Computed values

PtAl₂ [Fm3̄m, No. 225], Li diffusion by exchange with a vacancy, on the Al sublattice, in a pair with one Al vacancy | r2SCAN meta-GGA | Bader charge of Li in the lowest-energy configuration 0.86 e | magnetic moment of the lithium atom in the minimum-energy configuration 0 μB | relaxation volume Ω_rel of the lowest-energy state -4.1 Å^3 | closest Li-Pt contact in the lowest-energy structure 2.60 Å | closest Li-Al contact in the lowest-energy structure 2.94 Å